First-principles data

| compound | system | theory | remark | shortest nonbonded distance from adsorbate C to surface Ga [Å] | largest change in C-H bond length on adsorption [Å] |
|---|---|---|---|---|---|
| CH₄ on GaN(0001) with H bonded to the outermost Ga layer, one free Ga site per four | coverage 0.95 per nm², intact | r2SCAN+rVV10 | the slab has an unscreened polarization field | 2.68 | 0.005 |